DFT-r2SCAN gives Nb5Si4 [P63/mcm] a formation enthalpy of -0.6 eV per atom.